Computed values

r2SCAN gives diffusion of interstitial helium in WSi2 (I4/mmm, tetragonal) (He adjacent to 2 Si at the highest saddle for diffusion parallel to the (001) plane) a q_Bader(He) of -0.23 e and a Bader atomic volume of helium of 3.6 Å³. r2SCAN gives He migration by the interstitial mechanism in Ti (P63/mmc) (at the highest saddle for diffusion in three dimensions, He next to 4 Ti) a q_Bader(He) of -0.20 e and a Bader atomic volume of helium of 4.8 Å³. r2SCAN+rVV10 predicts that one He atom in a-SiO_x with x = 1.75 (simulation cell: Si40O70) (at rest in the deepest energy well of a single cell, centered 3.08 Å from the closest atom of the undisturbed matrix, with a closest contact of 3.10 Å between He and O) (remark: the glass is a bond-switching model) has a net atomic charge on He (Bader) of -0.01 e, a max. atomic displ. (host atoms) of 0.03 Å and a strain energy E_strain of the host glass of 0.00 eV.